First-principles data

compound & symmetry & method & calculated bandgap [eV] & measured \\
\hline
rock-salt RbF & Fm-3m & PBE0@PBE & 8.59 & band gap = 10.0 eV (approximate value) \\
zinc-blende BP & - & GW (G₀W₀@PBE) & 1.92 & band gap = 2.1 eV \\